trigonal MoWS2Se2 (P3m1), neutral molybdenum vacancy (next to 3 S and 3 Se), 36-atom cell by r2SCAN+D3(BJ) (remark: doubtful) → net spin moment of the cell 0.237 μB, largest spin moment on one atom 0.122 μB
(11-20)-oriented trigonal CdHgTe2 surface (P3m1), 11.5 Å film by PBEsol → electron affinity 4.16 eV